Calculated properties

Q: What does DFT-PBE give for ZrHf2Nb2N5 in Imm2?
A: The ρ_calc is 10.21 g/cm3, the mean nearest-neighbour (NN) spacing is 2.232 Å, the a is 3.189 Å, the cell length b is 4.510 Å, the lattice constant c is 15.93 Å and the average of the 6 shortest interatomic distances from the Hf site is 2.249 Å.

Q: What does GFN1-xTB (tight binding) give for 2H-Ge (biaxially strained by +1.5% in the (0001) plane, cell otherwise fixed)?
A: The strain energy per atom is 5.515 meV atom⁻¹ and the mean in-plane normal stress in the tension-positive convention is 2.320 GPa.

Task: estimate the PET-OMat-S (machine-learned potential) result for rhombohedral MgFeO3 (magnesium iron oxide) in R-3, rhombohedral (+2% [0001] uniaxial strain).
Answer: strain energy per atom 2.269 meV atom⁻¹ and uniaxial normal stress (compression negative) 3.432 GPa

Q: What does SevenNet-l3i5+D3(BJ) (machine-learned potential) give for wurtzite InN (biaxially strained by +1% in the (11-20) plane, cell otherwise fixed)?
A: The lowest ω_opt(Γ) (< 0 if imaginary) is 84.64 cm^-1.

Task: estimate the MACE-MPA-0 (machine-learned potential) result for rhombohedral GdGa2AlO6 (gadolinium gallium aluminum oxide) in R3, rhombohedral.
Answer: modulus of rigidity (Hill average) 65.31 GPa, Young's modulus (Voigt–Reuss–Hill average) 173.0 GPa, second-order elastic constant C11 294.5 GPa, second-order elastic constant C12 153.1 GPa, second-order elastic constant C13 91.81 GPa and second-order elastic constant C33 241.3 GPa

Q: What does DFT-PBEsol give for tetragonal Lu-Ce-Sn compound LuCeSn6 in P4/mmm, tetragonal?
A: The calculated E_gap is 0.0 eV.

Task: estimate the WC result for chalcopyrite AgAlS2 in I-42d, tetragonal.
Answer: calculated Eg (direct) 1.776 eV
Measurements on it find a band gap of 3.13 eV (chalcopyrite).

Task: estimate the vdW-DF-C09 result for MgLaLuO4 in I4mm.
Answer: me* 0.57 m0

Q: What does DFT-PBE give for a 2D sheet of MoVSe4 (molybdenum vanadium selenide)?
A: The total magnetic moment per atom is 0.1 Bohr magnetons per atom.

Task: estimate the DFT-PBE result for MoReS4 in P-6m2 (remark: doubtful: it includes the strain energy of another functional's geometry).
Answer: heat of formation -0.6 eV/atom

Q: What does DFT (LDA) give for orthorhombic TiNbO4 (titanium niobium oxide) in Cmmm, orthorhombic?
A: The volume per atom is 11 Å³/atom.

Task: estimate the DFT-PBE result for RuPtCu2Al8 in C2 (-0.5% biaxial strain in the (001) plane).
Answer: calculated E_gap 0.0 eV

Task: estimate the DFT-PBE result for tetragonal Hf-Nb-Ni compound HfNbNi2 in P4/mmm, tetragonal (external pressure of 9 GPa).
Answer: volume per atom 15 Å³/atom

Q: What does vdW-DF-cx give for tetragonal Ce-Al-Sn compound CeAlSn in I41md, tetragonal?
A: The density of states N(E) averaged over approximately EF ± 0.2 eV is 2.324 states/eV per atom, the DOS spin polarization near EF is 83.50 % and the maximum local spin moment is 0.866 μ_B.

Q: What does WC give for LiCo6B4 in P-6m2 (on the lattice of LiCo6P4) (remark: doubtful: a control may not isolate what it is meant to, or may not be quite as described)?
A: The total magnetic moment per atom is 0.4 Bohr magnetons per atom.

Q: What does PBE+D3(BJ) give for hexagonal B2NP in P-6m2, hexagonal?
A: The second-order elastic constant C44 is 9.23 GPa and the Poisson's ratio (Hill) is 0.288.